First-principles data

Crystal  Functional  Remark  Result
SiH2OH(a) → SiH2(a) + OH(a) on the ruthenium (10-15) surface  harmonic transition-state theory on optB88-vdW//rev-vdW-DF2  the same calculation in rev-vdW-DF2 missed its lab check on barriers; the barrier may be far too high, as the path may not begin at the reactant's lowest pose  log10 of the reverse rate coefficient in s⁻¹ per surface site at 300 °C, for unit coverages of the reacting species 4.0
the reaction Ti(CH3)2Cp2* → Ti(CH3)Cp2* + CH3* on Al-terminated Al3Ti(110)  harmonic transition-state theory on RPBE//rev-vdW-DF2  it probably has a faster way to split; an earlier saddle may be higher  log10 of the reverse rate coefficient in s⁻¹ per surface site at 300 °C, for unit coverages of the reacting species 11.7; log10 of the probability of reaction per surface impingement from the gas at 300 °C -7.7
CH3OH* + F* -> CH3O* + HF* on Rh (111)  harmonic transition-state theory on rev-vdW-DF2  this method missed its lab check on barriers  log10 of the reverse rate coefficient in s⁻¹ per surface site at 300 °C, for unit coverages of the reacting species 11.4
bond scission of adsorbed Zn(C2H5)Cl that gives Zn(C2H5)* and Cl* on cobalt (0001)  harmonic transition-state theory on rev-vdW-DF2  this method missed its lab check on barriers; no saddle, as the path falls straight to the products; a reactant or product has no intact minimum  log10 of the reverse rate coefficient in s⁻¹ per surface site at 300 °C, for unit coverages of the reacting species 8.5